Calculated properties

Compound & Space group & Theory & Remark & Excess enthalpy over a mechanical mixture of Pmn21 GaAlAs2 and Pmn21 GaAlP2 [meV atom⁻¹] \\
\hline
Ga2Al2As3P & Pm & PBEsol+D3 & doubtful: it includes the strain energy of another functional's geometry & 2.110 \\